vdW-DF-cx gives RbCdCO3H (P-6m2) a volume of 14 Å³ per atom.
EAM (force field) predicts that intermetallic Fe3Pt2Pd3 (P-4m2) (+3% biaxial strain in the (001) plane) has a volume of 13 Å³ per atom.